Simulation summary

According to LDA + Kubo-Greenwood on PBEsol geometries, randomly placed Rh atoms on Mo sites in Mo (space group Im-3m) (12.0 per 100 lattice sites, atoms at rest, averaged over directions) has a ρ0 of 44.4 μΩ·cm and a residual resistivity per unit defect concentration of 3.7 μΩ cm per % of sites.

At the r2SCAN + Kubo-Greenwood on PBEsol geometries level, randomly distributed Ru_Al substitutional defects in Ru2Al3 (space group I4/mmm) (defect site fraction 3.0/100 overall, 5% on Al sites, FM initial guess, static ions, mean over x, y and z, σ = σ_↑ + σ_↓) (remark: over 15% unsure, as the sampled cells differ; spin mixing could raise it; some moments ended antiparallel, which may not be the lowest order; this functional tends to overestimate metals' moments; relaxed without spin) shows a ρ0 of 114 μΩ·cm and a residual resistivity per unit defect concentration of 38 μΩ cm per % of sites.

At the r2SCAN + Kubo-Greenwood on PBEsol geometries level, randomly distributed Ti_W substitutional defects in WC (space group P-6m2) (concentration 6% on the tungsten sublattice, 2.9 per 100 sites overall, frozen ions, orientationally averaged) (remark: over 15% unsure, as the sampled cells differ; the extrapolation to zero broadening is over 20% unsure) shows a ρ0 of 34.1 μΩ·cm and a residual resistivity per unit defect concentration of 12 μΩ cm per % of sites.

At the PBEsol + Kubo-Greenwood level, randomly distributed Re_Ti substitutional defects in TiSi2 (space group Fddd) (concentration 9% on the titanium sublattice, 2.9 per 100 sites overall, frozen ions, orientationally averaged) (remark: the extrapolation to zero broadening is over 20% unsure) shows a ρ0 of 42.0 μΩ·cm and a residual resistivity per unit defect concentration of 15 μΩ cm per % of sites.